With PBE, we obtain for calcite-type GaBO<sub>3</sub> a calculated density of 4.79 g/cc, an energy above the convex hull of competing phases of 3 meV/atom and a cohesive energy per atom of 5.74 eV atom⁻¹.

Experimentally, LiNiO2 (layered, R-3m) has a density of 4.8 g/cm³ (theoretical (crystallographic) density). With r²SCAN+U, we obtain for monoclinic LiNiO<sub>2</sub> [P2<sub>1</sub>/c, no. 14] a calculated density of 4.84 g/cc.